{"formula": "Rb₄ScPu₃Se₈", "sg": "R3̄m, No. 166", "xc": "r2SCAN+rVV10", "net magnetization [μ_B/atom]": 0.94}